First-principles data

At the r2SCAN level, an O atom (neighbours Ga at 1.86 Å (which has 4 O), In at 2.10 Å (4 O), In at 2.12 Å (5 O); 2.66 Å from the defect) at an O vacancy holding one H (charge 0; as H on metal; the missing O was bonded to 1 In, 1 Ga and 1 Zn; nearest metals Ga at 1.7 Å, Zn at 2.2 Å, In at 2.3 Å, Ga at 2.8 Å and Ga at 3.3 Å) in amorphous InGaZnO4 with a low mass density of 5.53 g cm⁻³ (remark: a learned potential made the glass; it may ionize in a larger cell; this form is never the stable one in HSE06) shows a s-orbital spin population in the atom's PAW sphere of 0.009 electrons and an α minus β p-electron population in the atom's PAW sphere of 0.056 electrons.